Simulation summary

Compound & Symmetry & System & Method & Conduction-band effective mass [m0] \\
\hline
Ge2Se3Sn2Te & Amm2 & - & hybrid DFT (HSE06) & 0.23 \\
Cu2O2Sr & I41/amd & +2% biaxial strain in the (001) plane, other dimensions held & DFT (r2SCAN) & 1.26 \\